Computed values

## Y4GeTe2Se [P2/m]
r²SCAN+rVV10 results
D(EF): 0.35 per eV per atom

## hexagonal Ti2Fe3Si [P6_3/mmc]
DFT (r2SCAN) results
D(EF): 0.36 per eV per atom